indium gallium oxide (amorphous, 1 In per 2 Ga), O atom (bonded to 3 Ga at 1.85 to 1.96 Å), no defects, quench #8 by LAK on r²SCAN geometries (remark: such values missed their lab check; a learned potential made the glass) -> ¹⁷O C_Q 5.00 MHz
In-Ga-Zn oxide (amorphous, 2:3:1 metal atomic ratio), O atom (bonded to 1 Ga and 2 Zn at 1.78 to 1.95 Å), no defects, quench #4 by LAK on r²SCAN geometries (remark: such values missed their lab check; a learned potential made the glass) -> ¹⁷O C_Q 4.85 MHz
indium zinc oxide (amorphous, 2 In per 1 Zn), O atom (bonded to 3 In and 1 Zn; 2.81 Å from the defect) at interstitial H (charge -1; as a hydroxyl; nearest metals Zn at 2.5 Å, In at 2.5 Å, Zn at 2.5 Å, In at 2.9 Å and Zn at 3.1 Å) by HSE06 on r²SCAN geometries (remark: such values missed their lab check; a learned potential made the glass; it may ionize in a larger cell; metals trap two of the electrons, and in HSE06 such forms are almost never as stable as charge +1) -> ¹⁷O C_Q 3.44 MHz
In-Ga-Zn oxide (amorphous, 1:2:1 metal atomic ratio), O atom (bonded to 1 In, 1 Ga and 1 Zn; 3.03 Å from the defect) at an O vacancy (charge +2; the missing O was bonded to 1 In and 2 Ga; nearest metals In at 2.4 Å, Ga at 2.4 Å, Zn at 2.7 Å, Zn at 2.8 Å and Zn at 3.0 Å) by LAK on r²SCAN geometries (remark: such values missed their lab check; a learned potential made the glass) -> ¹⁷O C_Q 5.10 MHz
In-Ga-Zn oxide (amorphous, 2:1:3 metal atomic ratio), O atom (bonded to 1 In and 3 Zn; 2.91 Å from the defect) at interstitial H (charge -1; as H on metal; nearest metals Zn at 1.7 Å, Zn at 1.7 Å, Zn at 2.6 Å, Zn at 2.7 Å and Zn at 3.0 Å) by LAK on r²SCAN geometries (remark: such values missed their lab check; a learned potential made the glass; usually not the lowest form at this charge; includes a lasting rearrangement of the glass) -> ¹⁷O C_Q -3.44 MHz
In-Ga-Zn oxide (amorphous, 1:3:6 metal atomic ratio), O atom (bonded to 1 Ga and 2 Zn at 1.83 to 1.93 Å), no defects, quench #8 by LAK on r²SCAN geometries (remark: such values missed their lab check; a learned potential made the glass) -> ¹⁷O C_Q 3.91 MHz
amorphous In₂O₃ (a-In₂O₃), O atom (bonded to 3 In at 2.06 to 2.18 Å), no defects, quench #5 by r²SCAN with semicore states (remark: such values missed their lab check; a learned potential made the glass) -> ¹⁷O C_Q 4.06 MHz
gallium zinc oxide (amorphous, 5 Ga per 1 Zn), O atom (bonded to 3 Ga at 1.86 to 1.92 Å) (the higher in coupling of 2 such), no defects, quench #3 by LAK on r²SCAN geometries (remark: such values missed their lab check; a learned potential made the glass) -> ¹⁷O C_Q 4.94 MHz
amorphous Ga₂O₃ (a-Ga₂O₃), O atom (bonded to 3 Ga at 1.80 to 1.94 Å), no defects, quench #7 by LAK on r²SCAN geometries (remark: such values missed their lab check; a learned potential made the glass; the sign means little, as η is near 1) -> ¹⁷O C_Q -4.84 MHz
indium gallium oxide (amorphous, 3 In per 1 Ga), O atom (bonded to 3 In and 1 Ga at 2.04 to 2.21 Å), no defects, quench #6 by LAK on r²SCAN geometries (remark: such values missed their lab check; a learned potential made the glass) -> ¹⁷O C_Q 1.72 MHz
indium gallium oxide (amorphous, 1 In per 1 Ga), O atom (bonded to 3 In and 1 Ga; 3.52 Å from the defect) at interstitial H (charge -1; as H on metal; nearest metals Ga at 1.5 Å, In at 2.0 Å, In at 2.8 Å, Ga at 3.1 Å and In at 3.5 Å) by HSE06 on r²SCAN geometries (remark: such values missed their lab check; a learned potential made the glass; usually not the lowest form at this charge; the sign means little, as η is near 1) -> ¹⁷O C_Q 2.49 MHz
indium gallium oxide (amorphous, 2 In per 1 Ga), O atom (bonded to 3 In and 1 Ga; 3.07 Å from the defect) at an O vacancy holding one H (charge -1; as H on metal; the missing O was bonded to 2 In and 1 Ga; nearest metals In at 1.6 Å, Ga at 1.8 Å, In at 2.2 Å, In at 3.5 Å and In at 3.5 Å) by LAK on r²SCAN geometries (remark: such values missed their lab check; a learned potential made the glass; it may ionize in a larger cell; metals trap two of the electrons, and in HSE06 such forms are almost never as stable as charge +1) -> ¹⁷O C_Q 1.98 MHz
In-Ga-Zn oxide (amorphous, 1:1:2 metal atomic ratio), O atom (bonded to 1 In, 1 Ga and 2 Zn at 1.86 to 2.43 Å), no defects, quench #8 by LAK on r²SCAN geometries (remark: such values missed their lab check; a learned potential made the glass) -> ¹⁷O C_Q 2.83 MHz
amorphous In-Ga-Zn oxide (In:Ga:Zn = 3:1:2), O atom (bonded to 2 In, 1 Ga and 1 Zn; 3.23 Å from the defect) at an O vacancy holding one H (charge -1; as H on metal; the missing O was bonded to 3 In; nearest metals In at 1.9 Å, In at 2.2 Å, In at 2.2 Å, Zn at 3.5 Å and Zn at 3.5 Å) by r²SCAN (remark: such values missed their lab check; a learned potential made the glass; it may ionize in a larger cell; metals trap two of the electrons, and in HSE06 such forms are almost never as stable as charge +1; includes a lasting rearrangement of the glass) -> ¹⁷O C_Q -2.23 MHz, electric-field-gradient (EFG) asymmetry η 0.74
In-Ga-Zn oxide (amorphous, 3:2:1 metal atomic ratio), O atom (bonded to 1 In, 1 Ga and 1 Zn at 1.85 to 2.03 Å), no defects, quench #6 by r²SCAN with semicore states (remark: such values missed their lab check; a learned potential made the glass) -> ¹⁷O C_Q 5.56 MHz
amorphous In-Zn oxide (In:Zn = 1:3), O atom (bonded to 2 In and 1 Zn; 2.14 Å from the defect) at an O vacancy (charge +2; the missing O was bonded to 1 In and 3 Zn; nearest metals Zn at 2.3 Å, Zn at 2.3 Å, Zn at 2.5 Å, In at 2.5 Å and Zn at 3.1 Å) by r²SCAN (remark: such values missed their lab check; a learned potential made the glass; includes a lasting rearrangement of the glass) -> ¹⁷O C_Q 3.83 MHz, electric-field-gradient (EFG) asymmetry η 0.70